DFT results

formula & space group & system & method & result \\
\hline
C$_6$H$_{16}$O$_{14}$ & P$\bar{1}$ & -0.5% biaxial strain in the (001) plane & HSE06+D3(BJ) & calculated smallest direct gap 7.033 eV; hole mass (harmonic mean over directions) 1.694 m_e \\
Pt3AlNi4 & Pmm2 & - & MACE-MPA-0 (machine-learned potential) & volume 13 Å³ per atom \\